Computed values

Task: estimate the GGA-PBE result for the (100) face of ordered In0.5Ga0.5P (No. 31) (4.0 Å thick).
Answer: average nearest-neighbour interatomic distance 2.364 angstrom, separation of the film's two opposite outermost atomic planes 2.589 angstrom and shortest interatomic distance d_min 2.312 angstrom

Q: What does GGA-PBEsol give for LaIr3Ge2 (P6/mmm)?
A: The cell length a is 5.622 angstrom and the cell length c is 3.814 angstrom.